DFT results

r2SCAN+rVV10 predicts that RbBiFe₂O₅ (Pbcn) has a calculated least direct gap of 2.63 eV. r²SCAN predicts that ScCo (Pm3̄m) has a largest atomic moment of 1.18 μB, a magnetisation of 0.00 T, a size of the spin polarisation at Fermi level of 0.0 % and a lead of parallel spins over the best other order of -22 meV per magnetic atom. r2SCAN+rVV10 gives Cs₄HgSb₂ (R3̄m) a formation energy of -0.59 eV per atom. r²SCAN gives CsErO(OH)₂ (Cmc2₁) a density of 5.70 g/cm³ and an energy above competing phases of 117 meV/atom. r2SCAN+rVV10 predicts that sodium trichloromercurate (I4mm) has a formation energy of -1.30 eV per atom. GGA-PBE gives ZrCo3Be2 (P6/mmm) a magnetic moment of 0.20 μB per atom. r2SCAN+U predicts that Sr₃CoO₅ (R3m) has a density of 4.85 g/cm³ and an energy above competing phases of 58 meV/atom. PBE0 predicts that scheelite-type zirconium silicate has a magnetic moment of 0.00 μB per atom.